Within r2SCAN and r2SCAN+rVV10, tetragonal ordered Mg₀.₅Cd₀.₅GeAs₂ (I4̄) is found to have an ordinary refractive index of 3.386 and a nc of 3.477. triclinic GaInSe₃TeZn (P1) was studied in DFT-r2SCAN, where its refractive index for light polarized at θ = 58° from z and φ = 32° from x equals 2.673, its refractive index for light polarized at θ = 80° from z and φ = 128° from x equals 2.692 and its refractive index for light polarized at θ = 34° from z and φ = −126° from x equals 2.720. tetragonal Ag₂AlBO₄ (I4̄) was studied in DFT-r2SCAN, where its ordinary refractive index equals 2.048 and its nc equals 2.027. Within DFT-r2SCAN, orthorhombic Al₂BaO₄ (Ama2) is found to have a n (E ∥ a) of 1.698, a refractive index nb (E ∥ b) of 1.699 and a nc of 1.684. In the lab, Al2BaO4 (P63) shows a refractive index of 1.683 (at 589 nm). Within DFT-r2SCAN, quartz-type AlAsO₄ is found to have an ordinary refractive index of 1.596 and a nc of 1.609. As measured, AlAsO4 (P3121) has a refractive index of 1.596 (alarsite, at 589 nm, in the basal plane) and a refractive index of 1.608 (alarsite, at 589 nm, along c). Within DFT-r2SCAN, Cu6TaNbS8 (P-4m2) is found to have an ordinary refractive index of 2.442 and a nc of 2.443. Within DFT-r2SCAN, Mg2ZnWN4 (I-42m) is found to have an ordinary refractive index of 2.346 and a nc of 2.150. Within DFT-r2SCAN, Ge₂O₇Sr₂Zn melilite is found to have an ordinary refractive index of 1.748 and a nc of 1.747.